Task: estimate the r2SCAN meta-GGA result for Tl5Si2 (I4/mmm).
Answer: mean atomic volume 28.3 Å^3/atom

Task: estimate the r2SCAN meta-GGA result for BaNiC (I4/mmm).
Answer: ΔHf 0.22 eV atom⁻¹

Q: What does r2SCAN+rVV10 give for KCu2As (I41/amd)?
A: The density is 4.06 g/cm3, the energy above the lowest-energy combination of other phases is 186 meV atom⁻¹ and the energy of cohesion is 3.17 eV atom⁻¹.

Task: estimate the r2SCAN meta-GGA result for Co3RhSi2 (R-3m).
Answer: ΔHf -0.43 eV atom⁻¹

Task: estimate the r2SCAN meta-GGA result for BaHgGe2O6 (P42/n).
Answer: ΔHf -1.79 eV atom⁻¹

Task: estimate the r2SCAN meta-GGA result for Co10Ni2Pd4N3 (I4/mmm).
Answer: magnetization M 1.10 Bohr magnetons per atom

Task: estimate the r2SCAN meta-GGA result for CsLiMgH4 (R3m).
Answer: density 2.70 g/cm3, energy above the lowest-energy combination of other phases 31 meV atom⁻¹ and energy of cohesion 2.25 eV atom⁻¹

Q: What does r2SCAN meta-GGA give for MoNiIrSi2 (P21/m)?
A: The ΔHf is -0.52 eV atom⁻¹.

Task: estimate the HSEsol result for RbNa3TiS4 (P-43m).
Answer: theoretical smallest direct band-gap energy Eg,dir 3.98 eV, bandgap calculated with spin–orbit coupling (SOC) 3.79 eV, density 1.89 g/cm3 and energy above the lowest-energy combination of other phases 29 meV atom⁻¹

Task: estimate the r2SCAN meta-GGA result for Fe2Ga3Al5 (P21).
Answer: magnetization M 0.00 Bohr magnetons per atom

Q: What does r2SCAN+rVV10 give for Ti3S4F (C2/m)?
A: The magnetization M is 0.00 Bohr magnetons per atom.

Q: What does r2SCAN meta-GGA give for CaCr2S4 (Pnma)?
A: The magnetization M is 0.00 Bohr magnetons per atom.

Q: What does r2SCAN+rVV10 give for Y2Ni2S5 (P42/m)?
A: The magnetization M is 0.00 Bohr magnetons per atom.

Q: What does r2SCAN+U give for Ni3Fe3O8 (Imma)?
A: The mean atomic volume is 10.3 Å^3/atom.

Q: What does r2SCAN meta-GGA give for CuAu-I-type MnIr?
A: The elastic shear modulus is 151 GPa and the Young's modulus is 370 GPa.

Q: What does r2SCAN+U give for La3MoO6 (R-3) (remark: the magnetic order is undecided)?
A: The magnetization M is 0.00 Bohr magnetons per atom.